formula & symmetry & method & bulk modulus B [GPa] \\
\hline
Ca$_3$Ni$_8$In & R3m, No. 160 & r²SCAN & 113 \\